Calculations on Nb4C3N in P4/mmm (on the lattice of Hf4C3N) with HSE06 hybrid DFT yield a computed band gap of 0.0 eV.

With evGW0@r2SCAN, we obtain for CuPt-ordered GaAlAs2 in R3m, rhombohedral (ε_biax = -1.5% in the (0001) plane) a computed band gap of 1.8 eV.

Calculations on rhombohedral Ga2Sc2AlN5 in R3m, rhombohedral (under 12 GPa) with GW (G0W0@HSE06) yield a computed band gap of 1.9 eV.

With DFT (PBEsol), we obtain for Sr2Pd2Ag in Immm (+0.75% shear strain between [010] and [100]) a computed band gap of 0.0 eV.

With HSE12s, we obtain for trigonal CdZn5S4Te2 in P3m1, trigonal (in the unit cell of MgZn5S4Te2) a computed band gap of 0.5 eV.

Calculations on rhombohedral NaYIn2Br6 in R3, rhombohedral (applied [0001]–[11-20] shear of +5.4%) with HSE06 hybrid DFT yield a computed band gap of 4.3 eV.

With DFT (PBEsol), we obtain for Nb4Ge3Sn in Pm a computed band gap of 0.0 eV.

With HSE06 hybrid DFT, we obtain for orthorhombic ZnGe3O4 in Pmm2, orthorhombic a computed band gap of 1.2 eV.